Q: What does MACE-MPA-0 (machine-learned potential) give for TaO [R-3m] (pressure: 16 GPa) (remark: without LO-TO splitting)?
A: The top optical phonon is 415 cm-1.

Task: estimate the PET-OMat-S (machine-learned potential) result for CaZrIr [P4/nmm] (remark: without LO-TO splitting).
Answer: top optical phonon 219 cm-1

Task: estimate the GGA-PBEsol result for B3PAsSb [Cm] (+1.6% uniaxial strain along [100]) (remark: without LO-TO splitting).
Answer: top optical phonon 744 cm-1

Task: estimate the GGA-PBEsol result for Al5N2As3 [R3m] (pressure: 3 GPa) (remark: without LO-TO splitting).
Answer: top optical phonon 702 cm-1

Q: What does r²SCAN give for ScTaO4 [I-4m2] (remark: without LO-TO splitting)?
A: The top optical phonon is 686 cm-1.

Q: What does SevenNet-0 (machine-learned potential) give for Cr2Ge2STe3 [R3m] (remark: doubtful: it relaxed to a cell whose proportions differ from the given one's by over 8%; without LO-TO splitting)?
A: The top optical phonon is 218 cm-1.

Task: estimate the SevenNet-l3i5 (machine-learned potential) result for gamma′-Ni3Al [Pm-3m] (remark: without LO-TO splitting).
Answer: top optical phonon 319 cm-1

Q: What does MACE-MPA-0 (machine-learned potential) give for Pb2MgSnSe4 [P2/m] (at the lattice parameters of Pb2CdSnSe4) (remark: without LO-TO splitting)?
A: The top optical phonon is 170 cm-1.

Q: What does PET-OMat-S (machine-learned potential) give for ordered AlAs0.5P0.5 [R3m] (remark: without LO-TO splitting)?
A: The top optical phonon is 434 cm-1.

Q: What does r2SCAN+D3(BJ) give for In3AsS2Se4 [Cm] (at the lattice parameters of Sb3AsS2Se4) (remark: without LO-TO splitting)?
A: The top optical phonon is 257 cm-1.

Q: What does GGA-PBEsol give for MgMo2O4 [Fd-3m] (pressure: 12 GPa) (remark: without LO-TO splitting)?
A: The top optical phonon is 809 cm-1.

Q: What does PET-OMAD-S (machine-learned potential) give for Pt3Si2 [P-3m1] (remark: without LO-TO splitting)?
A: The top optical phonon is 339 cm-1.

Q: What does GGA-PBEsol give for BaCaPt2N2 [P-4m2] (remark: doubtful: two programs disagree under PBEsol; without LO-TO splitting)?
A: The top optical phonon is 840 cm-1.

Q: What does GGA-PBEsol give for NbNi4Ga [C2/m] (-1% (010) biaxial strain) (remark: without LO-TO splitting)?
A: The top optical phonon is 313 cm-1.

Q: What does MACE-MPA-0 (machine-learned potential) give for Y2Au2Te [P-6m2] (remark: without LO-TO splitting)?
A: The top optical phonon is 161 cm-1.

Q: What does r²SCAN give for BaSrLaRuO6 [R3] (+3% uniaxial strain along [11-20]) (remark: not the ground state; without LO-TO splitting)?
A: The top optical phonon is 719 cm-1.